the hydroxylated (0001) surface of α-quartz SiO2, initially with 9.7 geminal silanol groups nm⁻², after adsorbing 2.8 HF nm⁻² (periodic surface cell, 1.44 nm² in area) was studied in r²SCAN+rVV10, where its valence band edge of the slab, referenced to the vacuum level equals -7.64 eV and its absolute conduction band edge energy of the slab (vacuum scale) equals -1.83 eV.
Si(111), with one H on each top Si atom, after replacing 2.6 H per nm² by Br (1.15 nm² cell) was studied in HSE06//r²SCAN+rVV10 (remark: r2SCAN+rVV10 missed its lab check on level shifts), where its valence band edge of the slab, referenced to the vacuum level equals -5.70 eV and its absolute conduction band edge energy of the slab (vacuum scale) equals -3.99 eV.